When a 2D sheet of platinum ditelluride (PtTe2) is calculated with rSCAN, the electron affinity is 4.15 eV.
We ran PBEsol on orthorhombic KBiPb (Imma, No. 74) (remark: doubtful: the cell and its end members may not have kept one structure) and found that its energy relative to the composition-weighted average of KBi2 and KPb2 in their Fd-3m forms is -2.407 meV/atom.
When monoclinic ordered Ge0.4Sn0.6 (C2/m, No. 12) is calculated with LDA, the density of electronic states g(E) within roughly 0.4 eV on either side of the Fermi level is 0.137 states/eV per atom.
We ran PBE+D3 on the (1 1 0) surface plane of rock salt caesium fluoride (Fm-3m, No. 225) (8.5 Å thick film) and found that its surface energy γ is 0.44 J/m^2.
When substitutional N on the O site (NO) (3-fold site) in monoclinic barium bismuth oxide (C2/m, No. 12) (doped with 16.7% nitrogen) is calculated with r²SCAN, the unit cell dimension a is 10.53 Å, the unit-cell parameter b is 6.122 Å, the cell length c is 6.182 Å, the mean dopant–neighbour distance over the 2 closest atoms is 2.113 Å and the relative change in volume per atom is -2.618 %.
We ran HSE06@PBE on orthorhombic ordered Hf0.5Zr0.5O2 (Pmmn, No. 59) and found that its theoretical E_gap is 6.24 eV.
When a neutral Te vacancy defect (VTe) in trigonal W2SSe2Te (P3m1, No. 156) (simulation box of 24 atoms) is calculated with HSE06@PBE, the theoretical largest spacing between adjacent energy levels near the Fermi level is 1.043 eV and the theoretical energy separation between the highest filled and lowest empty states is 1.043 eV.
When GaBP2 (P3m1) is calculated with PBE+D3(BJ), the hole effective mass mh* harmonically averaged over directions is 0.320 m_0.
We ran LDA on a neutral As vacancy defect (VAs) in zinc blende gallium(III) arsenide (in the arsenic-rich limit, using a cell of 32 atoms) and found that its defect formation energy is 3.41 eV.
When a neutral Al vacancy defect (VAl) in copper(II) aluminate spinel (simulation box of 28 atoms) is calculated with PBEsol (remark: doubtful), the density of electronic states g(E) within roughly 0.4 eV on either side of the Fermi level is 0.480 states/eV per atom, the net spin magnetisation per cell is 6.992 Bohr magnetons and the maximum atom-resolved spin moment is 0.778 Bohr magnetons.
When rhombohedral HfSi2N4 (R3m, No. 160) is calculated with PET-MAD-S 1.6 (machine-learned potential), the average volume per atom is 10.0 Å^3/atom.
We ran PBEsol on the (001) surface of FeB-type TiSi (Pnma) (5.0 Å film) and found that its density of electronic states g(E) within roughly 0.2 eV on either side of the Fermi level is 1.230 states/eV per atom.